Computed values

ordered Mo0.5W0.5Ru3Ge4 (R3, No. 146) / DFT-PBEsol / E_form: -0.24 eV/atom
ordered CdBe2Se1.5Te1.5 (P3m1, No. 156) / DFT-HSE06 / unit-cell parameter a: 4.015 angstrom / c: 20.16 angstrom / density: 5.194 g/cm3 / average nearest-neighbor distance: 2.387 angstrom / min. Cd–1NN distance: 2.592 angstrom / longest Cd bond length in the first coordination shell: 2.774 angstrom
cadmium oxide CdO (Fm-3m, No. 225), -4.5% uniaxial deformation along [001] / DFT-r2SCAN / density: 8.271 g/cm3 / average nearest-neighbor distance: 2.247 angstrom / min. Cd–1NN distance: 2.247 angstrom / longest Cd bond length in the first coordination shell: 2.395 angstrom / avg. transverse strain ε_T: 1.790 % [expt.: unstrained CdO (halite, Fm-3m): density 8.27 g/cm³ (calculated from molar volume)]
ordered Sn0.1Ge0.3Si0.6 (I-4m2, No. 119) / DFT-PBEsol (remark: doubtful: the gap is so narrow that the bands may be inverted) / average electron effective mass: 0.27 m_e